DFT results

[phonons alone in PBEsol, at 300 K] Ba3In2Ge2 [Immm]: 300 K mean free path of conduction electrons = 3.3 nm
[r²SCAN] MoBe12 [I4/mmm]: current spin polarisation (positive for majority spin) = 0.0 %, lowest plasma frequency ωp along any direction = 3.50 eV, maximum plasma frequency over all directions = 4.93 eV, ρλ = 23.0 10⁻¹⁶ Ω m², resistivity–mean free path product along the most favorable axis = 16.3 10⁻¹⁶ Ω m², ρλ along the worst axis = 28.8 10⁻¹⁶ Ω m²
[r²SCAN] CaF (calcium monofluoride) [P4/nmm]: phonon-limited resistivity at 300 K along the most conductive direction (r2SCAN) = 4.16 μΩ cm, resistivity ratio of the least conductive to the most conductive direction at the r2SCAN level = 85.47, phonon contribution to the resistivity at 77 K (Ziman formula, r2SCAN meta-GGA) = 0.85 μΩ cm, r2SCAN phonon-limited TCR at 300 K = 0.376 % per K, r2SCAN Drude scattering time τ at 300 K = 62.1 fs, ħω_p (r²SCAN) = 3.56 eV
[r²SCAN] K2Li(SCN)3 [Pna21]: hydrostatic charge constant (dh) = 1.1 pC/N, minimum principal converse piezoelectric coefficient d with the field along the polar axis = -1.5 pC/N, largest shear component of the piezoelectric tensor dij = 3.3 pC/N, max. thickness-shear k² = 0.2 %
[HSE06] NaGeNbO5 [Cc]: computed energy band gap = 4.77 eV
[r2SCAN+rVV10] Cs2NaSbCl6 double perovskite: formation energy from the elements = -1.87 eV per atom
[GGA-PBE] Zr2SiSb3 [P-4m2]: ρ = 7.13 g/cm^3, formation energy with respect to competing phases = 26 meV per atom, E_coh per atom = 4.74 eV per atom, density of states at the Fermi level = 0.31 per eV per atom
[r²SCAN] BiSbTe2 [P3m1]: mean atomic volume = 35.0 Å3/atom
[r2SCAN+D4] YScBr6 [R3]: formation energy from the elements = -2.05 eV per atom
[r²SCAN] InBO2 [R-3m]: magnetic moment per atom = 0.00 μB/atom
[r²SCAN] LaBi(BO3)2 [P1]: formation energy from the elements = -2.63 eV per atom
[r²SCAN] Sr7Ag2Al12O24 [R3m]: ρ = 3.00 g/cm^3, formation energy with respect to competing phases = 82 meV per atom, E_coh per atom = 5.92 eV per atom
[GGA-PBEsol] MgCuIn [P6_3/mmc], wavelength: 250, thickness: 10: minimum plasma frequency over polarization directions = 6.91 eV, median-to-maximum ratio of the plasma frequencies along the three principal axes = 0.84, reflectivity at 250 nm = 67 %, −ε′/ε″ (250 nm) = 1.63, CIE L* = 91, a* (+ red, − green) = -1
[rev-vdW-DF2] RbI3 (rubidium triiodide) [Fmmm]: ρ = 4.13 g/cm^3
[r²SCAN] LaAgAl4Ge2 [R-3m]: mean atomic volume = 20.9 Å3/atom
[scattering in proportion to the density of states in r2SCAN with spin-orbit coupling] CuCl [P42/ncm], temperature: 600, doping: 21: thermopower at 600 K for electron doping of 10²¹ cm⁻³ in the DOS scattering model = 13 μV/K, thermopower at 600 K for hole doping of 10²¹ cm⁻³ in the DOS scattering model = 119 μV/K